We ran PET-OMat-S (machine-learned potential) on Cr₂MoO₉ (space group P3̄m1) and found that its average volume per atom is 13 A^3/atom.

When Pt₆TiSi₂ (space group P6̄2m) is calculated with PBEsol, the average volume per atom is 15 A^3/atom.

We ran PBE on Si4Ge3Sn (space group Cm) and found that its average volume per atom is 23 A^3/atom.

We ran LDA on TaNb₃As₂Bi₂ (space group Pmm2) (+3% axial strain in the [001] direction) and found that its average volume per atom is 20 A^3/atom.